Relaxed structures from a DFT study of Y on Nb's site at the 1/2⟨111⟩ screw dislocation in Nb (Im-3m)

They can include metastable forms and reference structures, such as a clean host or a free molecule. Learned potentials proposed many of the starting structures, and made any amorphous part.

The defect in the perfect supercell (Nb215Y), relaxed in PBEsol with the first 36 atoms held:
216
Lattice="21.3781 0 -0.9448 12.0252 20.8283 0 0 0 8.5031" pbc="T T T"
Nb 8.017 9.257 0
Nb 12.025 11.571 0
Nb 24.05 13.886 0
Nb 20.042 16.2 0
Nb 10.689 9.257 0.945
Nb 6.681 11.571 0.945
Nb 18.706 13.886 0.945
Nb 22.714 16.2 0.945
Nb 9.353 6.943 1.89
Nb 9.353 11.571 1.89
Nb 21.378 13.886 1.89
Nb 21.378 18.514 1.89
Nb 8.017 9.257 2.834
Nb 12.025 11.571 2.834
Nb 24.05 13.886 2.834
Nb 20.042 16.2 2.834
Nb 10.689 9.257 3.779
Nb 6.681 11.571 3.779
Nb 18.706 13.886 3.779
Nb 22.714 16.2 3.779
Nb 9.353 6.943 4.724
Nb 9.353 11.571 4.724
Nb 21.378 13.886 4.724
Nb 21.378 18.514 4.724
Nb 8.017 9.257 5.669
Nb 12.025 11.571 5.669
Nb 24.05 13.886 5.669
Nb 20.042 16.2 5.669
Nb 10.689 9.257 6.614
Nb 6.681 11.571 6.614
Nb 18.706 13.886 6.614
Nb 22.714 16.2 6.614
Nb 9.353 6.943 7.558
Nb 9.353 11.571 7.558
Nb 21.378 13.886 7.558
Nb 21.378 18.514 7.558
Nb 8.022 0 -0.002
Nb 4.027 2.315 -0.009
Nb 12.018 2.314 0.008
Y 20.042 2.314 -0.002
Nb 8.022 4.629 -0.003
Nb 16.011 4.641 -0.001
Nb 4.023 6.949 0.006
Nb 12.017 6.948 0
Nb 20.042 6.968 -0.001
Nb 16.029 9.266 -0.008
Nb 24.056 9.268 0.009
Nb 20.041 11.58 -0.001
Nb 16.033 13.887 0
Nb 12.022 16.186 0.005
Nb 28.053 16.19 -0.009
Nb 16.047 18.509 0.006
Nb 24.043 18.509 -0.001
Nb 28.035 20.815 -0.002
Nb 10.683 0 0.947
Nb 6.688 2.315 0.937
Nb 2.695 4.642 0.945
Nb 10.684 4.629 0.947
Nb 6.688 6.948 0.945
Nb 14.683 6.949 0.939
Nb 18.709 9.273 0.938
Nb 14.697 11.571 0.945
Nb 22.715 11.579 0.947
Nb 10.689 13.877 0.945
Nb 26.723 13.885 0.944
Nb 10.689 18.49 0.944
Nb 18.714 18.509 0.945
Nb 26.708 18.508 0.938
Nb 14.72 20.817 0.944
Nb 14.677 2.314 0.952
Nb 18.645 4.732 0.978
Nb 22.723 6.961 0.953
Nb 14.702 16.192 0.952
Nb 30.669 20.721 0.981
Nb 1.455 2.315 1.922
Nb 9.35 2.314 1.89
Nb 17.338 2.314 1.9
Nb 5.355 4.639 1.883
Nb 13.345 4.636 1.892
Nb 21.396 4.657 1.904
Nb 17.355 6.966 1.895
Nb 5.35 9.263 1.892
Nb 13.358 9.26 1.889
Nb 21.381 9.275 1.893
Nb 17.369 11.574 1.887
Nb 25.389 11.576 1.89
Nb 13.364 13.88 1.89
Nb 9.356 16.185 1.884
Nb 17.374 16.195 1.892
Nb 25.384 16.197 1.887
Nb 13.371 18.498 1.897
Nb 29.381 18.489 1.894
Nb 17.379 20.818 1.884
Nb 25.37 20.822 1.893
Nb 8.018 0 2.834
Nb 4.032 2.315 2.839
Nb 12.019 2.314 2.839
Nb 8.018 4.629 2.834
Nb 16.012 4.633 2.834
Nb 12.018 6.947 2.836
Nb 4.022 6.955 2.837
Nb 20.049 6.965 2.834
Nb 16.032 9.259 2.828
Nb 24.053 9.264 2.839
Nb 20.043 11.578 2.835
Nb 8.017 13.882 2.833
Nb 16.036 13.884 2.835
Nb 12.028 16.182 2.837
Nb 28.058 16.197 2.828
Nb 16.047 18.502 2.836
Nb 24.044 18.511 2.836
Nb 12.043 20.799 2.848
Nb 28.036 20.823 2.833
Nb 20.042 2.313 2.936
Nb 10.685 0.001 3.782
Nb 6.682 2.314 3.774
Nb 14.685 2.315 3.777
Nb 2.686 4.646 3.779
Nb 10.685 4.629 3.781
Nb 18.693 4.65 3.783
Nb 6.685 6.948 3.78
Nb 14.687 6.947 3.779
Nb 22.722 6.957 3.779
Nb 18.707 9.267 3.779
Nb 14.696 11.574 3.779
Nb 22.717 11.577 3.783
Nb 10.691 13.879 3.78
Nb 26.721 13.882 3.778
Nb 14.701 16.195 3.783
Nb 10.698 18.492 3.778
Nb 18.711 18.509 3.781
Nb 26.713 18.509 3.779
Nb 14.712 20.812 3.779
Nb 30.719 20.806 3.78
Nb 1.361 2.315 4.727
Nb 9.353 2.314 4.724
Nb 17.345 2.315 4.72
Nb 5.349 4.634 4.723
Nb 13.356 4.635 4.724
Nb 21.389 4.652 4.721
Nb 17.362 6.955 4.722
Nb 5.348 9.262 4.728
Nb 13.358 9.262 4.72
Nb 21.375 9.269 4.723
Nb 17.366 11.577 4.721
Nb 25.388 11.576 4.725
Nb 13.364 13.881 4.726
Nb 9.356 16.188 4.724
Nb 17.373 16.195 4.728
Nb 25.383 16.195 4.72
Nb 13.369 18.503 4.724
Nb 29.387 18.5 4.723
Nb 17.375 20.823 4.724
Nb 25.382 20.823 4.724
Nb 20.041 2.317 5.565
Nb 8.021 0 5.666
Nb 4.02 2.314 5.669
Nb 12.024 2.315 5.674
Nb 8.021 4.628 5.666
Nb 16.019 4.646 5.667
Nb 4.018 6.948 5.668
Nb 12.02 6.948 5.667
Nb 20.033 6.966 5.669
Nb 16.029 9.262 5.664
Nb 24.052 9.261 5.674
Nb 20.04 11.579 5.668
Nb 8.014 13.88 5.665
Nb 16.035 13.884 5.668
Nb 12.023 16.191 5.668
Nb 28.056 16.193 5.664
Nb 16.044 18.511 5.668
Nb 24.046 18.509 5.668
Nb 12.037 20.809 5.663
Nb 28.045 20.812 5.668
Nb 10.688 0 6.613
Nb 6.686 2.315 6.609
Nb 14.673 2.314 6.607
Nb 2.694 4.634 6.613
Nb 10.687 4.629 6.614
Nb 18.687 4.659 6.598
Nb 6.687 6.946 6.612
Nb 14.684 6.955 6.611
Nb 22.728 6.969 6.608
Nb 18.703 9.276 6.61
Nb 14.695 11.574 6.612
Nb 22.715 11.576 6.615
Nb 10.688 13.88 6.613
Nb 26.72 13.881 6.613
Nb 14.699 16.199 6.62
Nb 10.682 18.494 6.612
Nb 18.712 18.511 6.612
Nb 26.709 18.502 6.61
Nb 14.719 20.825 6.613
Nb 30.713 20.801 6.597
Nb 1.367 2.316 7.546
Nb 17.25 2.314 7.524
Nb 21.44 4.737 7.52
Nb 17.359 6.96 7.549
Nb 29.386 18.497 7.549
Nb 9.356 2.315 7.557
Nb 5.36 4.636 7.554
Nb 13.351 4.639 7.563
Nb 5.347 9.26 7.561
Nb 13.357 9.263 7.556
Nb 21.375 9.273 7.564
Nb 17.367 11.578 7.557
Nb 25.387 11.572 7.559
Nb 13.362 13.884 7.56
Nb 9.35 16.182 7.555
Nb 17.372 16.198 7.559
Nb 25.381 16.195 7.556
Nb 13.375 18.493 7.552
Nb 17.386 20.822 7.555
Nb 25.376 20.818 7.564
Nb 8.015 13.879 8.501
Nb 12.085 20.725 8.468
